Within HSE06, tetragonal Be2LiBC2 (I4/mmm) is found to have a calculated energy band gap of 1.36 eV.
triclinic PdCl2 (P-1) was studied in HSE06, where its calculated energy band gap equals 2.20 eV.